| Formula | Symmetry | Case | Method | Remark | Result |
|---|---|---|---|---|---|
| ZrCuGe (zirconium copper germanide) | I4/mmm | indium at the germanium position, sublattice concentration 1/10 | DFT (LDA) | - | D(E) averaged from about 0.4 eV below to about 0.4 eV above E_F 0.392 states/eV per atom |
| beta-plumbic oxide | - | rhodium at the lead position, sublattice concentration 1/8 | DFT-r2SCAN | - | theoretical gap between the highest occupied and lowest unoccupied levels 0.000 eV |
| V3PtN | C2/m | (100) surface, 4.4 Å film | HSE03 | - | electron work function 4.71 eV |
| Ta-Co-Cu compound TaCo4Cu | F-43m | lithium at the copper position, sublattice concentration 1/4 | DFT (LDA) | doubtful: it includes the strain energy of another functional's geometry | ΔE_sub 0.01 eV |